DFT results

compound; space group; case; measured; theory; remark; bulk resistivity at room temperature [μΩ cm]
δ′-niobium(III) nitride; P6_3/mmc; -; NbN (fcc, Fm-3m): resistivity 78 μΩ cm; DFT-r2SCAN; -; 18
Ta2CoAl3; R-3m; -; -; DFT-r2SCAN; -; 40
HfZr3Nb2N6; P-6m2; -; -; DFT-PBEsol; -; 37
Zr2NbIr; Ama2; on the lattice of Ta2NbIr; -; DFT-r2SCAN; -; 44
InZr2Ti; P4/mmm; -; -; DFT-r2SCAN; -; 51
NbWAl; Imma; -; -; DFT-PBEsol; -; 45
HfNb2WN4; Pmm2; -; -; DFT-r2SCAN; doubtful; 40
Ti2PdAl8; P4/mmm; -; -; DFT-r2SCAN; -; 32